Compound, Space group, Case, lab value, Method, Remark, Calculated energy band gap [eV]
Ta2WSi2C5, P3m1, -, -, HSE, -, 0.0
Hg2Rb2Cs2PAs, Pm, -, -, GGA-PBEsol, -, 0.0
CrO, P42/mmc, "-2.4% biaxial strain in the (001) plane, other dimensions held", -, SCAN0, doubtful, 4.3
Ni2CoPdGe2, P-6m2, -, -, HSE, -, 0.0
InAg3, I4/mmm, +1.6% [001] uniaxial strain, -, GGA-PBEsol, -, 0.0
In5As2Sb3, R-3m, -, "InAs0.4Sb0.6 (alloy, F-43m): optical gap = 0.1 eV (298 K, approximate composition of gap minimum; may be raised by Moss-Burstein shift, optical absorption)", GGA-PBEsol, -, 0.0
GaZnSbS, R3m, -, -, CAM-B3LYP, -, 3.2
Cd4HgS3Se2, Imm2, -, -, HSE, -, 1.4